Calculated properties

When orthorhombic Be₂STe [Pmc2₁] is calculated with PBEsol, the hole mass (harmonic mean over directions) is 0.417 m_e.

When orthorhombic BiMoN₃ [Ama2] (uniaxially strained by +2% along [100], zero transverse strain) is calculated with HSE06, the theoretical smallest direct gap is 1.870 eV, the energy relative to the unstrained cell is 4.886 meV/atom and the uniaxial stress, positive in tension is 5.377 GPa.